{"formula": "YScAl", "sg": "Cmcm", "case": "(110) surface", "xc": "r2SCAN", "electron work function [eV]": 3.60}
{"formula": "orthorhombic RaSc2O4", "sg": "#62", "xc": "r2SCAN", "shear modulus [GPa]": 71, "elastic modulus [GPa]": 181}
{"formula": "tetragonal VCo4Ga3", "sg": "#139", "xc": "r2SCAN", "volume [Å^3/atom]": 11.7}
{"formula": "BaPd3Au2", "sg": "Cmmm", "case": "(221) surface", "xc": "r2SCAN", "surface energy γ [J m⁻²]": 1.09}
{"formula": "ZrCo3B2", "sg": "P6/mmm", "case": "(10-10) surface", "xc": "r2SCAN", "surface energy γ [J m⁻²]": 2.57}
{"formula": "orthorhombic AgMnVO4", "sg": "#62", "case": "neutral vacancy on the Mn sublattice (v_{Mn})", "xc": "r2SCAN+U", "change in net magnetic moment per vacancy [μ_B]": 3}
{"formula": "cubic Ba2BiInO6", "sg": "#225", "case": "(3 1 1) surface", "xc": "r2SCAN", "surface energy γ [J m⁻²]": 1.09}
{"formula": "Sr3V2O8", "sg": "R-3m", "xc": "HSE06", "Heyd–Scuseria–Ernzerhof (HSE06) bulk modulus B [GPa]": 87, "modulus of rigidity from HSE06 [GPa]": 34, "HSE06 Young's modulus [GPa]": 91}
{"formula": "monoclinic PbZrO4", "sg": "#13", "case": "(1 0 0) surface", "xc": "r2SCAN+rVV10", "surface energy γ [J m⁻²]": 1.62}
{"formula": "monoclinic InAl7N8", "sg": "#8", "xc": "r2SCAN+rVV10", "ΔH_f [eV atom⁻¹]": -1.44}
{"formula": "orthorhombic LaPtGa2", "sg": "#63", "xc": "r2SCAN", "bulk modulus K [GPa]": 97}
{"formula": "orthorhombic Sr2Au3Ge5", "sg": "#72", "case": "(1 0 1) surface", "xc": "r2SCAN", "electron work function [eV]": 3.92}